DFT results

Task: estimate the r2SCAN result for RuRhO4 [I4_1md].
Answer: Rh 4d PDOS at E_F (states/eV/Rh atom) 0.62, Ru 4d PDOS at E_F (states/eV/Ru atom) 0.78 and O 2p PDOS at E_F (states/eV/O atom) 0.26

Task: estimate the r2SCAN result for CaCo3Ge2 [P6/mmm].
Answer: optical absorption per unit volume of a small spherical particle in water between 400 and 700 nm 19 μm²/μm³ and optical absorption per unit volume of a small spherical particle in water between 700 and 1350 nm 6.5 μm²/μm³

Task: estimate the r²SCAN+U result for Fe2(TeO3)3 [Pnma].
Answer: average net Bader charge per Fe atom 1.96 e, average net Bader charge per Te atom 2.42 e and average net Bader charge per O atom -1.24 e

Q: What does r²SCAN+U give for Ce6PuO12 [R-3]?
A: The magnitude of the Ce spin magnetic moment with spin-orbit coupling is 0.63 μ_B, the magnitude of the Pu spin magnetic moment with spin-orbit coupling is 3.37 μ_B and the total spin magnetization with SOC is 7.78 μB per formula unit.